Computed values

crystal  symmetry  case  theory  remark  result
tetragonal GaAl₂P₂Sb  I4̄m2, No. 119  at a pressure of 1 GPa  HSE  -  calculated smallest direct gap 1.762 eV
rhombohedral Ge₂SeTe  R3m, No. 160  -  DFT-LDA  -  volume 24.8 Å³ per atom
orthorhombic FrRbKNaOBr₂  Imm2, No. 44  -  GGA-PBEsol  -  transverse speed of sound in a polycrystal 1.285 km/s; elastic Debye temperature 135.1 K
tetragonal CaY₃ intermetallic  P4/mmm, No. 123  -  GGA-PBEsol  -  density of states within about 0.2 eV of the Fermi level 1.629 states/eV per atom; mean Fermi velocity 2.107 10⁵ m/s; Drude plasma energy (mean over directions) 2.778 eV; Drude plasma energy (in the basal plane) 2.870 eV; Drude plasma energy (along c) 2.585 eV; resistivity times mean free path, ρλ (mean over directions) 18.01 10⁻¹⁶ Ω m²
monoclinic lanthanum yttrium iron silicide La₂YFe₃Si₆  C2/m, No. 12  +3.38% [100]/[010] shear strain  HSE  -  lowest optical phonon at the zone centre (negative if imaginary) 99.59 cm⁻¹
tetragonal Zn₅Cu₃ intermetallic  P4/mmm, No. 123  -  GGA-PBEsol  without LO-TO splitting  highest zone-center phonon 213 cm⁻¹
monoclinic Ti₃W₅ intermetallic  C2, No. 5  -  r²SCAN  -  mean distance from the Ti site to its 8 nearest neighbours 2.772 Å
monoclinic CuPdIn intermetallic  C2/m, No. 12  constrained to the PtPdIn lattice  r²SCAN  -  density of states within about 0.2 eV of the Fermi level 0.374 states/eV per atom; Drude plasma energy (mean over directions) 7.409 eV; resistivity times mean free path, ρλ (mean over directions) 8.944 10⁻¹⁶ Ω m²